Calculated properties

Compound & Symmetry & System & Method & Computed E$_g$^dir [eV] \\
\hline
NaSe & C2/m & - & LC-ωPBE & 6.906 \\
Zn4AsPN6 & Cm & +2% biaxial strain in the (010) plane & hybrid DFT (HSE06) & 3.617 \\
Ba2Ca2As2O & I4/mmm & - & WC & 0.457 \\
Al$_2$As$_3$Ga$_2$Sb & Pmm2 & (001)-plane biaxial strain: +1.5%, cell clamped out of plane & r2SCAN-L & 0.734 \\
Al$_2$CF$_2$ & P$\bar{3}$m1 & - & DFT (LDA) & 0.751 \\
Y2Ge2O7 & C2/m & - & DD-RSH-CAM & 7.939 \\
C$_2$Ca & P4$_2$/mnm & - & evGW@r2SCAN & 5.567 \\
CaO$_4$W & P2/c & (100) plane strained biaxially by +1.6% & DD-RSH-CAM & 6.608 \\